PET-OMat-S+D3(BJ) (machine-learned potential) run on sulvanite-type Cu3TaS4 (P-43m) finished: energy of formation = -0.6 eV/atom
r2SCAN run on CaSO4 (anhydrous calcium sulfate) (F-43m), (110) surface, film thickness 9.0 Å finished: electron affinity = 2.1 eV
r2SCAN run on HfNiSi2 (Pmn2_1), (100) surface, film thickness 5.7 Å finished: work function = 4.3 eV
HSE06@PBE run on Ge2STe (Cm), (010) surface, film thickness 4.0 Å finished: computed band gap = 1.7 eV
PBE run on AuCu2 (P-3m1), (11-20) surface, film thickness 4.2 Å finished: surface energy = 1.1 J/m2
LDA run on In4Te3 (tetraindium tritelluride) (R-3m), (10-11) surface, film thickness 7.4 Å finished: work function = 4.3 eV
PBE run on TiIrO4 (P2_1/c), (010) surface, film thickness 4.8 Å finished: density of states within about 0.2 eV of the Fermi level = 0.688 states/eV per atom
PBE+D3(BJ) run on In2SeS (P-3m1), 2D sheet, 3 ML (remark: doubtful) finished: electron affinity = 4.7 eV
PBEsol run on Ta2NbN3, (10-10)-oriented film, ~9 Å thick, indexed on the ordered crystal's axes, outermost N replaced by C finished: mean distance to the nearest neighbour = 2.045 Å, height between the outermost atoms = 8.056 Å, distance from a replaced site to the nearest atom of the rest of the film = 2.004 Å
PBE run on SiGe (P3m1), (11-20) surface, film thickness: 7.9 Å, termination: H finished: surface energy relative to the bulk and H2 molecules = 0.222 J/m²
PBEsol run on Nb2CN (Pmmn), (001) surface, 6.3 Å film finished: mean distance to the nearest neighbour = 2.127 Å, distance between the film's outermost nuclei = 4.595 Å, shortest distance between two atoms = 2.069 Å
r2SCAN+D3(BJ) run on Hf2TeSe3 (P-3m1), Nb_Hf center (next to 4 Se and 2 Te), 12.5% Nb doping finished: density of states within about 0.4 eV of the Fermi level = 0.192 states/eV per atom
PBE run on PdNiGe (P4/nmm), Co_Ni center, 25% Co doping finished: density of states within about 0.4 eV of the Fermi level = 0.272 states/eV per atom
PET-OMAD-S (machine-learned potential) run on GaAlP2 (R3m), (11-20) surface, film thickness 7.8 Å finished: surface energy = 0.9 J/m2
r2SCAN run on CoIr2 (C2/c), (001) surface, 8.6 Å film (remark: doubtful) finished: largest spin moment on one atom = 1.906 μB
PBEsol run on MoP (molybdenum monophosphide) (P3m1), neutral P_i center, 36-atom host supercell finished: density of states within about 0.4 eV of the Fermi level = 0.408 states/eV per atom